Calculated properties

Within r²SCAN+rVV10 with HSE06 band edges, a Tb-for-Mg substitution (TbMg) in ordered MgTe0.25Se0.75 in R3m, rhombohedral (site 3a at 0 0 0.49) (remark: further charges may be stable) is found to have an emission bandwidth at 300 K for hole capture by a center of charge 0 of 0.50 eV.
Within r²SCAN, a perovskite SrOsO3(010) slab in Pnma, orthorhombic (terminated by half a plane of Os, with O beneath) is found to have a surface formation energy of 1.30 J m⁻².